Computed values

With revTPSS, we obtain for the neutral $\mathrm{Te_{i}}$ defect in ordered Sn$_{0.25}$Ge$_{0.75}$Se$_{0.875}$Te$_{0.125}$ (Pm) (relative to the pure elements, supercell of 32 atoms) (remark: doubtful: it includes the strain energy of another functional's geometry) an E$_{f}$ of 1.72 eV.

Calculations on Si substituting for Ge (5-fold site) in Na2Cu3Ge4O12 (P-1) (1 in 8) with r2SCAN+D3(BJ) (remark: not the ground state; doubtful: the cells may differ in a second way, such as a distortion that only some of them made, so their differences needn't come from the stated change) yield a calculated max. energy gap near E$_{F}$ of 1.173 eV and a calculated gap between the highest occupied and lowest unoccupied levels of 1.173 eV.

Calculations on In$_{2}$MgSe$_{2}$Te$_{2}$ (C2) with DFT (PBEsol) yield a G$_{Hill}$ of 13.78 GPa, a VRH-averaged elastic modulus E of 35.32 GPa, a VRH Poisson's ratio of 0.282, a v$_{L}$ (polycrystal) of 2.995 km s⁻¹, a transverse sound velocity v$_{t}$ of the polycrystalline aggregate of 1.651 km s⁻¹ and a Debye temperature from elastic constants of 173.8 K.

Calculations on the $\mathrm{Ni_{Pt}}$ defect (next to 2 Ag and 10 Pt) in Ag$_{3}$Pt$_{13}$ (P-6m2) (1-in-26 replacement) with r2SCAN meta-GGA yield a DOS within ~0.4 eV of E$_{F}$ of 0.979 states/eV per atom, a degree of spin polarisation around E$_{F}$ of -3.09 % and a maximum site-projected spin moment of 1.159 μB.